Calculated properties

Compound	Space group	Functional	Calculated electronic band gap [eV]
rhombohedral CdHg2Zn2Te5	No. 160	B1WC	0.74